Simulation summary

Task: estimate the r²SCAN result for B₃MoNb [Cmcm] (remark: metallic, and in good metals electrons carry most of the heat).
Answer: bulk over shear modulus 1.41, longitudinal sound speed 8.85 km/s, transverse sound speed 5.34 km/s, mean sound speed 5.91 km/s, Debye temperature 826 K and minimum lattice thermal conductivity 2.4 W/(m K)

Q: What does r2SCAN+rVV10 give for Cs3Zr7BCl20 [R-3c]?
A: The bulk over shear modulus is 1.48, the longitudinal sound speed is 3.49 km/s, the transverse sound speed is 2.08 km/s, the mean sound speed is 2.30 km/s, the Debye temperature is 232 K and the minimum lattice thermal conductivity is 0.49 W/(m K).